Calculated properties

## orthorhombic tridymite (SiO2) [C2221, no. 20]
AM05 results
computed VBM–CBM gap: 5.58 eV
experiment: SiO2 (quartz, P3121): band gap = 9.0 eV (approximate)